BaGeO3 (No. 38) / DFT (PBEsol) (remark: doubtful) / static dielectric constant ε0: 15
NiPd (No. 166), R-3m symmetry prior to optimization / DFT (PBE) / unit cell dimension a: 2.690 angstrom / lattice parameter c: 25.54 angstrom / calculated density: 10.28 g/cc / mean NN distance: 2.536 angstrom / shortest Pd–X distance (X any atom): 2.632 angstrom